Computed values

1. H2MgHgO2F2 (Pm): PBEsol (remark: doubtful: the cell and its end members may not have kept one structure) E$_{mix}$ (ref. HMgOF and HHgOF, both Pmn21) 12.07 meV atom⁻¹